Task: estimate the r2SCAN with semicore states result for an In atom (bonded to 5 O at 2.07 to 2.16 Å) in amorphous phase of InGaZnO4 (3 K/ps quench) (melt-quench model no. 2, without defects) (remark: such values missed their lab check, which had only other elements; a learned potential made the glass).
Answer: quadrupole coupling C_Q of ¹¹⁵In 173 MHz

Task: estimate the HSE06 on r2SCAN+rVV10 geometries result for ZB Al0.83Sc0.17N containing 8.33% lutetium (cation basis) (no applied stress, one SQS realization with cell contents Al36Sc8Lu4N48) (remark: not checked against measurements).
Answer: energy relative to the wurtzite phase 95.4 meV per formula unit

Task: estimate the r²SCAN result for YPdTl (space group P-62m, no. 189) (r2SCAN lattice parameters and atomic positions).
Answer: mean Fermi velocity 4.73 ×10⁵ m/s

Task: estimate the r2SCAN+rVV10 result for the band of the rock of NH2 bonded to Si (5 modes per cell) at the reacting site before the step N-H* + Hf(NEtMe)4 → N-Hf(NEtMe)3* + HNEtMe on β-Si3N4(0001) functionalized with NH2 at 6.0/nm² and NH at 6.0/nm² (simulation cell of 1.5 nm²) (remark: such values missed their lab check in r2SCAN+rVV10).
Answer: harmonic wavenumber (intensity-weighted mean) 867 cm-1 and harmonic wavenumber with D in place of H 675 cm-1

Q: What does PBEsol give for interstitial H at the Σ3 (111)[1-10] symmetric tilt grain boundary in fluorite NiSi2 (solute coverage of one atom per 0.88 nm²) (remark: not checked against measurements)?
A: The Rice-Wang change in the work of separation per solute atom (negative if embrittling) (solute at its most stable site on either fracture surface) is -0.29 eV.

Q: What does r²SCAN give for wurtzite-structure Al0.75Sc0.25N with 8.33% of its cation sites occupied by Y ((0001) film, +1% biaxial strain, one Al32Sc12Y4N48 SQS, lowest-barrier unconstrained switching path found, 48 f.u.) (remark: not checked against measurements)?
A: The switching barrier is 58.2 meV per formula unit.

Task: estimate the r2SCAN+rVV10//rev-vdW-DF2 result for the reaction Ti(CH3)Cl3* → Ti(CH2)Cl3* + H* on Al-terminated γ-TiAl(110) (remark: this method puts whole depositions too far uphill; the slab's lower magnetic state isn't used).
Answer: reaction energy (each species adsorbed separately) 0.06 eV

Q: What does r2SCAN with semicore states give for an O atom (bonded to 2 In and 2 Zn at 2.05 to 2.26 Å) in amorphous multicomponent oxide with In, Ga and Zn cations in a mole ratio of 5:1:6 (melt-quench model no. 3, without defects) (remark: such values missed their lab check; a learned potential made the glass)?
A: The quadrupole coupling C_Q of ¹⁷O is -3.52 MHz.

Q: What does transition-state theory on r2SCAN+rVV10 give for the etch step (*O)2SiF2 + HF(g) → (*O)SiF3 + *OH (HF breaking the Si-O back bond) on α-quartz SiO2(0001) with 9.7 geminal silanols per nm² (1.44 nm² cell) (remark: this method missed its lab check on barriers; a higher saddle may lie on the way)?
A: The log10 of the rate of crossing the barrier in s⁻¹ (from the gas at 1 Torr, per free site, 250 °C) is -5.2, the log10 of the rate of crossing the barrier in s⁻¹ (from the gas at 1 Torr, per free site, 600 °C) is -2.2, the log10 of the rate constant of crossing the barrier in s⁻¹ (from the adsorbed state, 25 °C) is -11.8, the log10 of the rate constant of crossing the barrier in s⁻¹ (from the adsorbed state, 250 °C) is -1.6 and the log10 of the rate constant of crossing the barrier in s⁻¹ (from the adsorbed state, 600 °C) is 3.9.

Q: What does r2SCAN-D4//ωB97X-D3(BJ) give for gas-phase dissociative attachment (e + SiCl2(NCO) → NCO⁻ + SiCl2) (remark: not checked against measurements)?
A: The thermochemical threshold energy at 0 K is 0.01 eV.

Task: estimate the transition-state theory on optB88-vdW//r2SCAN+rVV10 result for the reaction RuO4 → RuO3* + O* at a full inhibitor layer of (dimethylamino)trimethylsilane (bound by SiMe3(NMe2) → SiC5H14N* + ½ H2; 1.9 per nm²) on Ru (0001), bare (1.57 nm² supercell, gas pressure 10 Pa) (remark: not checked against measurements; from a constrained structure, not a true saddle; its electronic state is in doubt; the inhibitors move aside, over an unknown barrier; with estimated vibrations).
Answer: log10 of the net rate per site in s⁻¹, ignoring competing reactions (150 °C) 4.3, log10 of the net rate per site in s⁻¹, ignoring competing reactions (250 °C) 4.3 and log10 of the net rate per site in s⁻¹, ignoring competing reactions (350 °C) 4.2

Task: estimate the CCSD(T)//ωB97X-D3(BJ) result for the removal of one oxygen atom from an isolated WO2F molecule to leave WOF (remark: not checked against measurements; some of this molecule's thresholds have a large triples correction).
Answer: bond dissociation energy at 0 K 7.13 eV

Task: estimate the r²SCAN result for an In atom (bonded to 6 O; 3.32 Å from the defect) at an O vacancy (charge +2; the missing O was bonded to 2 In and 1 Ga; nearest metals In at 2.4 Å, Ga at 2.6 Å, Ga at 2.8 Å, In at 3.0 Å and Ga at 3.2 Å) in amorphous multicomponent oxide with In, Ga and Zn cations in a mole ratio of 1:2:1 (remark: such values missed their lab check, which had only other elements; a learned potential made the glass).
Answer: quadrupole coupling C_Q of ¹¹⁵In -232 MHz and field-gradient asymmetry η 0.69

Q: What does RPBE//r2SCAN+rVV10 give for the reaction SiMe3(NEt2) → C7H18NSi* + H* (by C-H scission; SiMe3(NEt2) = (diethylamino)trimethylsilane) on Mo (110), bare (supercell area of 1.12 nm²) (remark: not checked against measurements)?
A: The reaction energy (from the separated reactants to the adsorbed products) is 0.69 eV.

Task: estimate the r2SCAN+rVV10 result for initially clean MgO(100) with 0.7 nm⁻² of O replaced, each by 2 Br (cell area 1.41 nm²).
Answer: shift of the vacuum level from the unmodified surface (against the potential deep in the slab) 1.27 eV

Q: What does transition-state theory on optB88-vdW//r2SCAN+rVV10 give for SiH2I2 adsorbed on a full inhibitor layer of butanethiol (bound by BuSH → C4H9* + S* + ½ H2; 2.7 per nm²), less one molecule per cell, on bare W(110) (1.48 nm² cell) (remark: not checked against measurements; with estimated vibrations)?
A: The Arrhenius activation energy of molecular desorption (400 °C) is 2.69 eV, the log10 of the rate constant of molecular desorption in s⁻¹ (250 °C) is -8.7, the log10 of the rate constant of molecular desorption in s⁻¹ (400 °C) is -2.9 and the log10 of the rate constant of molecular desorption in s⁻¹ (550 °C) is 0.8.